Calculated properties

According to r²SCAN+U, Ni2CuK3F9 (space group #12) has a formation energy per atom of -2.57 eV atom⁻¹.